First-principles data

Crystal	Space group	System	Functional	Remark	Result	experimental value
BiTaK2O6	Fm-3m	same cell size and shape as K2TaNbO6	LDA	-	average ε_∞ 5.082; isotropically averaged refractive index n(λ → ∞) 2.254; birefringence (n_e − n_o) 0.000	-
wurtzite CdS	P63mc	P = 1 GPa	GGA-PBEsol	doubtful	average ε_∞ 6.269; isotropically averaged refractive index n(λ → ∞) 2.504	CdS (P63mc) at ambient pressure: refractive index = 2.32; CdS (wurtzite, P63mc) at ambient pressure: electronic permittivity = 5.2 (averaged)
ordered SnS1.5Se0.5	P3m1	-	PBE+D3(BJ)	doubtful	average ε_∞ 9.071	-
rock-salt BaSe	Fm-3m	-	GGA-PBEsol	-	average ε_∞ 5.493; isotropically averaged refractive index n(λ → ∞) 2.344; birefringence (n_e − n_o) 0.000	electronic permittivity = 4.97 (rock-salt), refractive index = 2.268 (cubic, at 589 nm, 298 K)
Al2B3N4P	Imm2	+1.12% shear, axes [001] and [100]	GGA-PBE	doubtful	average ε_∞ 6.229; isotropically averaged refractive index n(λ → ∞) 2.496	-
ordered Mg0.5Zn0.5Te	P3m1	under biaxial strain of +4.5% in the (11-20) plane	GGA-PBEsol	doubtful	average ε_∞ 7.457; isotropically averaged refractive index n(λ → ∞) 2.731	-
zinc-blende GaP	-	-	GGA-PBEsol	-	average ε_∞ 10.64; isotropically averaged refractive index n(λ → ∞) 3.262; birefringence (n_e − n_o) 0.000	electronic permittivity = 9.11 (300 K), refractive index = 3.3 (at 1-2 THz)
ZnPbTe2	P-4m2	-	GGA-PBE	doubtful	average ε_∞ 10.12; isotropically averaged refractive index n(λ → ∞) 3.181	-
beta-Li3N	-	-	GGA-PBE	-	average ε_∞ 5.335; isotropically averaged refractive index n(λ → ∞) 2.310; birefringence (n_e − n_o) 0.171	Li3N (P6/mmm): refractive index = 2.12 (at 589 nm, only one index listed)
TiSiC2	P3m1	+1.5% biaxial strain in the (0001) plane	GGA-PBEsol	doubtful	average ε_∞ 13.61	-
ordered In0.75Sc0.25N	P-43m	-	GGA-PBE	doubtful	average ε_∞ 7.599	-
CdBaPF	P4/nmm	-	LDA	doubtful	average ε_∞ 7.723; isotropically averaged refractive index n(λ → ∞) 2.779	-
AlSb	F-43m	under biaxial strain of +1% in the (111) plane	GGA-PBEsol	doubtful	average ε_∞ 12.19; isotropically averaged refractive index n(λ → ∞) 3.491	unstrained AlSb (F-43m): refractive index = 3.18; unstrained AlSb (cubic, F-43m): electronic permittivity = 10.2
CsRbFCl	P4mm	+1.5% uniaxial strain along [110]	GGA-PBE	-	average ε_∞ 2.172; isotropically averaged refractive index n(λ → ∞) 1.474	-
rutile MgF2	P42/mnm	-	PBE+D3(BJ)	-	average ε_∞ 2.010; isotropically averaged refractive index n(λ → ∞) 1.418; birefringence (n_e − n_o) 0.014	electronic permittivity = 1.91 (rutile), refractive index = 1.385 (at 546 nm), size of the birefringence = 0.012 (single crystal, green light, optically positive)
ZnSiN2	R3m	under biaxial strain of -1% in the (0001) plane	GGA-PBE	doubtful	average ε_∞ 6.062	-